Computed values

Q: What does r2SCAN+rVV10 give for the reaction C-H* + RuO4 → C-(RuO4·H)* at a full inhibitor layer of methanesulfonic acid (bound by MeSO3H + OH* → CH3SO3* + H2O; 0.7 per nm²) on methylated amorphous SiO2 (a model of SiOCH), with 2.8 Si-CH3 and 1.4 OH per nm² (1.45 nm² cell) (remark: not checked against measurements; one patch of a glass that a learned potential made; the slab may have a lower form)?
A: The ETS relative to the separated reactants is 0.81 eV, the energy barrier with respect to the adsorbed state is 1.29 eV, the ΔE‡ shift of the TS level by the inhibitor (inhibited − uninhibited, best site on each) is 0.03 eV and the reaction energy with the products still adsorbed, referenced to the separated reactants is -0.72 eV.

Q: What does optB88-vdW//r2SCAN+rVV10 give for the reaction [C2H5S]* + HfCl4 → Cl* + [C2H5S]HfCl3* at a full inhibitor layer of ethanethiol (bound by EtSH → C2H5S* + ½ H2; 6.1 per nm²), less one molecule per cell, on clean tungsten (110) surface (supercell area of 1.48 nm²) (remark: not checked against measurements; the top may be a constrained point on the way into the layer)?
A: The ETS relative to the separated reactants is 0.01 eV.

Task: estimate the optB88-vdW//r2SCAN+rVV10 result for the reaction [C4H9S]* + MoCl5 → Cl* + [C4H9S]MoCl4 at a full inhibitor layer of butanethiol (bound by BuSH → C4H9S* + ½ H2; 5.7 per nm²), less one molecule per cell, on clean ruthenium (0001) surface (supercell area of 1.57 nm²) (remark: not checked against measurements; from a constrained structure, not a true saddle; the top may be a constrained point on the way into the layer).
Answer: ETS relative to the separated reactants -1.45 eV

Q: What does ωB97M-V//r2SCAN+rVV10 give for the reaction Hf(NMe2)4 → HfC8H24N4(H)* (in which the surface's O-H bond parts, with what it took from the surface in brackets; Hf(NMe2)4 = tetrakis(dimethylamido)hafnium) at a full inhibitor layer of hexanethiol (bound by HexSH + OH* → C6H13S* + H2O; 4.2 per nm²), less one molecule per cell, on amorphous HfO2 with 6.7 OH per nm² (1.19 nm² cell) (remark: not checked against measurements; from a constrained structure, not a true saddle; one patch of a glass that a learned potential made; the reference layer relaxed to a lower form; the top may be a constrained point on the way into the layer)?
A: The ETS relative to the separated reactants is -0.50 eV and the ΔE‡ shift of the TS level by the inhibitor (inhibited − uninhibited, best site on each) is 2.14 eV.

Q: What does ωB97M-V//r2SCAN+rVV10 give for the reaction [C6H5S]* + MoO2Cl2 → Cl* + [C6H5S]MoO2Cl at a full inhibitor layer of benzenethiol (bound by PhSH + OH* → C6H5S* + H2O; 2.7 per nm²), less one molecule per cell, on amorphous Al2O3 with 7.2 OH/nm² (supercell area of 1.11 nm²) (remark: not checked against measurements; from a constrained structure, not a true saddle; one patch of a glass that a learned potential made; the slab has a lower form; the true top may be higher)?
A: The ETS relative to the separated reactants is -0.49 eV and the energy barrier with respect to the adsorbed state is 0.77 eV.

Task: estimate the r2SCAN+rVV10 result for the reaction N-H* + HfCp(NMe2)3 → N-Hf(C5H5)(NMe2)2* + HNMe2 (HfCp(NMe2)3 = (cyclopentadienyl)tris(dimethylamido)hafnium) at a full inhibitor layer of trichloro(propyl)silane (bound by Si(nPr)Cl3 + H* → SiC3H7Cl2* + HCl; 2.6 per nm²), less one molecule per cell, on amorphous Si3N4 with 4.3 NH2 and 4.3 NH per nm² (1.16 nm² cell) (remark: not checked against measurements; its edge-sharing tetrahedra may be unusually reactive; one patch of a glass that a learned potential made; the slab has a lower form).
Answer: ETS relative to the separated reactants 0.97 eV, energy barrier with respect to the adsorbed state 1.69 eV, ΔE‡ shift of the TS level by the inhibitor (inhibited − uninhibited, best site on each) 1.45 eV, reaction energy with the products still adsorbed, referenced to the separated reactants 0.95 eV and reaction energy from the separated reactants to the separated products 0.49 eV

Q: What does rev-vdW-DF2//r2SCAN+rVV10 give for the reaction [C5H4N]* + Hf(MeCp)2Me(OMe) → Me* + [C5H4N]Hf(MeCp)2(OMe)* (Hf(MeCp)2Me(OMe) = methoxo(methyl)bis(methylcyclopentadienyl)hafnium) at a full inhibitor layer of pyridine (bound by pyridine → C5H4N* + ½ H2; 4.7 per nm²) on clean copper (111) surface (supercell area of 1.48 nm²) (remark: not checked against measurements; from a constrained structure, not a true saddle)?
A: The ETS relative to the separated reactants is 5.27 eV and the energy barrier with respect to the adsorbed state is 5.88 eV.